Computed values

2H-AlN, (10-10) slab, 10.8 Å thick
functional: DFT-PBE
conduction band minimum below the vacuum level: 3.01 eV
experiment: AlN (P63mc): electron affinity = 1.9 eV

HgZnTe2 (R3m), (11-20) surface, 8.9 Å film
functional: DFT-PBEsol
conduction band minimum below the vacuum level: 4.00 eV

rhombohedral ordered PbSe₀.₂Te₀.₈ (R-3m), (11-20) slab, 9.0 Å thick
functional: r²SCAN+rVV10
conduction band minimum below the vacuum level: 3.83 eV

rhombohedral BiI₃ (R-3), free-standing 2D crystal, 2L
functional: vdW-DF
conduction band minimum below the vacuum level: 3.94 eV